LDA predicts that a 5-layer stack of MoS2 in AbA BaB CbC BcB CbC stacking (stacking listed bottom to top, anions in uppercase) (remark: not checked against measurements) has a lattice constant (fixed at the lone layer's) of 3.120 Å, an electrostatic potential step (vacuum above minus below) of 83.1 mV and an out-of-plane 2D polarization (positive upward) of 0.736 pC/m.
r²SCAN+rVV10 gives tetragonal (P42/nmc) ZrO2 with Gd on 6.25% of the cation sites and compensating vacancies on 1.56% of the O sites (clamped to the polar phase's (111) plane at -3% biaxial strain, in its own lowest orientation, one quasi-random Zr30Gd2O63 cell) (remark: not checked against measurements; the tetragonal cell is distorted, and is tetragonal only on average) a shortest edge of the pseudocubic cell of 5.117 Å, a middle edge of the pseudocubic cell of 5.134 Å and a longest edge of the pseudocubic cell of 5.256 Å.
r²SCAN predicts that NbLiO₃ [R3c, rhombohedral] (LiNbO₃ prototype, [101̄0] tensile loading, all other stresses zero) (remark: not checked against measurements; the functionals may not fail in the same way) has an engineering tensile strain at the peak stress of 8.8 %.
PBEsol on r²SCAN geometries gives Ni_Ta at the (0001) stacking fault in TaSi₂ [P6₂22, hexagonal] (one half-crystal displaced by 1/6[21̄1̄0] relative to the other) (remark: not checked against measurements; a lower structure may be missing) a segregation energy (on the site nearest the fault plane, negative if bound) of 0.360 eV and a segregation energy (on the lowest site near the fault, negative if bound) of -0.194 eV.
PBE0-D3(BJ)//ωB97X-D3(BJ) gives gaseous CuCl2 (name: copper dichloride) (remark: not checked against measurements) an adiabatic ionization energy (the cation is rearranged) of 10.71 eV.
PBEsol ΔSCF on r²SCAN+rVV10 geometries predicts that a Cl atom (in Cl3GeH2HfO3; bonded to Hf; accepting an H bond from O; one of 3 alike) of the adsorbed product of the step Ge-O-H* + HfCl4 → Ge-O-HfCl3* + HCl (earlier: GeCl4 binds at O-H and loses Cl as HCl, then H2O replaces the grafted group's Cl with OH, releasing HCl (three times)) on α-cristobalite SiO₂ (101) with silanol number α_OH = 4.9 nm⁻² (single silanols) (at a coverage of 0.61/nm²) (remark: not checked against measurements; the product may have lower forms) has a core-level Cl 2p3/2 binding-energy shift (relative to Cl bonded to Hf in gaseous HfCl4) of -1.57 eV.
ωB97X-D3(BJ) predicts that gaseous YI (name: yttrium monoiodide) has a zero-point energy of 0.015 eV and a harmonic wavenumber of 246 cm-1.
scalar-relativistic r²SCAN gives an isolated pair of neutral Ca and Hf atoms (lowest electronic state found, spin-unrestricted) a net number of unpaired spins (1.3 Å apart) of 4, a net number of unpaired spins (1.4 Å apart) of 4, a net number of unpaired spins (1.5 Å apart) of 4, a net number of unpaired spins (1.6 Å apart) of 4, a net number of unpaired spins (1.8 Å apart) of 4 and a net number of unpaired spins (2 Å apart) of 4.
r²SCAN with HSE06 band edges gives Zr on Zn's site in zinc-blende ZnSe [F-43m] (with the pure elements as reservoirs) (remark: not checked against measurements) a formation energy with Fermi level in mid gap of -0.02 eV and a most stable charge with Fermi level in mid gap of 2 e.
r²SCAN ΔSCF predicts that the (F_O + V_O) complex in α-Al₂O₃ (charge -1, atom: O with 3 Al at 1.79 to 1.85 Å, 2.6 Å from the defect) (remark: such values missed their lab check) has a core-level O 1s binding-energy shift (relative to the perfect crystal) of -1.13 eV, an initial-state part of the O 1s shift (relative to the perfect crystal) of -1.17 eV and a final-state (screening) part of the O 1s shift (relative to the perfect crystal) of 0.04 eV.
PBE0-D3(BJ)//ωB97X-D3(BJ) gives the gas-phase dissociative ionization e⁻ + Sb(SiMe3)3 → Sb(SiMe3)2⁺ + SiMe3 + 2 e⁻ (remark: not checked against measurements; a ground state's spin is unsure) a thermochemical threshold energy at 0 K of 9.81 eV.
r²SCAN ΔSCF gives the (N_O + V_O) complex in HfSiO₄ [I4₁/amd, tetragonal] (charge +1, atom: Hf with 6 O at 2.03 to 2.27 Å and 1 N at 2.15 Å, 2.2 Å from the defect) (remark: such values missed their lab check, which had only other elements; the frozen core may make Hf's shifts 10 to 20% too large) a core-level Hf 4f binding-energy shift (relative to the perfect crystal) of -0.01 eV, an initial-state part of the Hf 4f shift (relative to the perfect crystal) of 0.04 eV and a final-state (screening) part of the Hf 4f shift (relative to the perfect crystal) of -0.05 eV.
LAK on r²SCAN geometries predicts that an In atom (with a share of the trapped electrons; neighbours O at 2.15, 2.22, 2.23 and 2.36 Å; nearest metal Zn at 2.52 Å; 2.73 Å from the defect) at an O vacancy holding one H (charge -1; as H on metal; the missing O was bonded to 1 In, 1 Ga and 2 Zn; nearest metals Ga at 1.5 Å, Zn at 1.9 Å, Zn at 2.6 Å, In at 2.7 Å and Ga at 3.6 Å) in amorphous In-Ga-Zn-O (In:Ga:Zn = 1:3:2) (remark: such values missed their lab check, which had only other elements; a learned potential made the glass; it may ionize in a larger cell; metals trap two of the electrons, and in HSE06 such forms are almost never as stable as charge +1) has a quadrupole coupling C_Q of ¹¹⁵In of -279 MHz and a field-gradient asymmetry η of 0.40.
PBEsol on r²SCAN geometries predicts that the γ-line for a rigid shift of 1/2[11̄0] on the (111) plane of AlN [F4̄3m, cubic] (glide-set slip) (remark: not checked against measurements) has a unstable stacking fault energy (also relaxed sideways) of 2172 mJ/m².
r²SCAN gives Si-terminated MnP-type NiSi(001) with 15.6 O atoms per nm², deposited at random and annealed (mean over 2 realizations, cleaved with the outermost layer 0.59 Å above the underlying (Ni) layer, in-plane cell area 103 Å²) (remark: the bare face reconstructs in this cell) a mean Ni-O bond length between added atoms and the substrate of 1.99 Å and a mean Si-O bond length between added atoms and the substrate of 1.65 Å.
transition-state theory on rev-vdW-DF2//r²SCAN+rVV10 predicts that (cyclopentadienyl)tris(dimethylamido)hafnium adsorbed on W(110) surface covered by half a monolayer of oxygen on triply coordinated sites in a (2×1) pattern (at a gas pressure of 10 Pa, in a 1.13 nm² simulation cell) (remark: not checked against measurements; crowded by its periodic images) has a log10 of the equilibrium fractional coverage by the intact molecule, ignoring reactions (250 °C) of -7.3.
transition-state theory on RPBE//r²SCAN+rVV10 gives the etch step (*Ge)(*Si)SiCl2 + HCl(g) → (*Ge)SiCl3 + *SiH (HCl breaking the Si-Si back bond; once the site has reacted with 1 Cl2) on Si₀.₅Ge₀.₅(100)-(2×1) surface, each dimer atom capped by one Cl (simulation cell with a 1.22 nm² cross-section parallel to the surface) (remark: r2SCAN+rVV10 missed its lab check on barriers; includes the strain of a crowded layer; one random arrangement of the alloy) a log10 of the rate of crossing the barrier in s⁻¹ (from the gas at 1 Torr, per free site, 25 °C) of -35.2, a log10 of the rate of crossing the barrier in s⁻¹ (from the gas at 1 Torr, per free site, 250 °C) of -19.0 and a log10 of the rate of crossing the barrier in s⁻¹ (from the gas at 1 Torr, per free site, 600 °C) of -10.3.
scalar-relativistic PBE0 predicts that an isolated neutral Be–Zr atom pair (head-on impact, CM-frame energies, lowest electronic state obtained) (remark: not checked against measurements) has a distance of closest approach (at 1 eV) of 1.785 Å, a distance of closest approach (at 3 eV) of 1.569 Å, a distance of closest approach (at 10 eV) of 1.265 Å, a distance of closest approach (at 30 eV) of 1.026 Å, a distance of closest approach (at 100 eV) of 0.769 Å and a distance of closest approach (at 300 eV) of 0.543 Å.
ωB97M-V/SMD//B3LYP-D4 predicts that the second intermediate in the aqueous oxidation of the In-P bond of In(OH)2(H2O)-PH2 (a cluster model of InP) by H2O2 (3 further explicit waters, etchant at 1 mol/L, multistep oxidation; at this point: with the bond whole and no new group other than water on the metal after the oxidant has split) has a In-P Wiberg bond order (bond to the leaving group) of 0.68, an intrinsic atomic orbital charge on the central In of 1.37 e and an intrinsic atomic orbital charge on the leaving P of 0.84 e.
PBEsol ΔSCF on r²SCAN+rVV10 geometries gives a Cl atom (bonded to Si, and to Si of the surface) of intact adsorbed SiMe3Cl on p(2×2) asymmetric-dimer reconstruction of clean Si(100) (at a coverage of 0.85/nm²) (remark: its lab check passed, but had no case like this; at best metastable, as a reacted form is lower) a core-level Cl 2p3/2 binding energy (from the vacuum level of the adsorbate-free surface, calibrated to one measured line) of 205.37 eV.
r²SCAN+rVV10//rev-vdW-DF2 predicts that the reaction Al(CH3CH(CH2)CH3)3F* + TiF3* → Al(CH3CH(CH2)CH3)2F* + Ti(CH3CH(CH2)CH3)F3* on Al-terminated γ-TiAl(110) (remark: the same calculation in rev-vdW-DF2 missed its lab check; the energy of spin polarization is rev-vdW-DF2's; the slab's lower magnetic state isn't used) has an activation barrier from the separately adsorbed reactants of 0.25 eV.
HSE06-D3(BJ)//r²SCAN+rVV10 gives the reaction [C2H3O2]* + Mo(C6H6)2 → [C2H3O2]Mo(C6H6)* + C6H6 at a full inhibitor layer of acetic acid (bound by AcOH + NH2* → C2H3O2* + NH3; 4.3 per nm²), less one molecule per cell, on a-Si₃N₄ with 4.3 NH₂/nm² and 4.3 NH/nm² (cell footprint 1.16 nm²) (remark: not checked against measurements; from a constrained structure, not a true saddle; its edge-sharing tetrahedra may be unusually reactive; one patch of a glass that a learned potential made; the slab has a lower form; the true top may be higher) an activation barrier (from the adsorbed state) of 0.75 eV.
r²SCAN gives Ru-decorated Σ5 (210)[001] symmetric tilt GB in face-centred cubic Cu (substituted for Cu, areal solute concentration 7.0 atoms/nm²) (remark: the functionals differ on the solute's moment) a magnetic moment of the Ru solute of 1.27 μB.
r²SCAN ΔSCF predicts that an O atom (of a hydroxyl; neighbours Ga at 2.04 Å (which has 5 O), In at 2.09 Å (6 O); H at 0.982 Å; 0.98 Å from the defect) at interstitial H (charge +1; as a hydroxyl; nearest metals In at 2.7 Å, Ga at 2.7 Å, In at 2.7 Å, Ga at 2.8 Å and In at 2.9 Å) in amorphous In-Ga-O with In:Ga = 1:1 (remark: a learned potential made the glass; includes a lasting rearrangement of the glass; without the cell's charged background, about 0.2 eV higher per unit of positive charge) has a core-level O 1s binding-energy shift (relative to its element's mean in the defect-free film) of 0.53 eV.